When anatase-phase TiO<sub>2</sub> (space group I41/amd) with 6.25% of the Ti atoms replaced by Ta (1.8×10²¹ cm⁻³) (periodically doped with neutral impurities, r2SCAN cell parameters from before doping, excluding SOC) is calculated with HSE06 on r2SCAN geometries (remark: this method missed its lab check), the calculated doping-induced band gap change between the host-like band edges is -0.008 eV.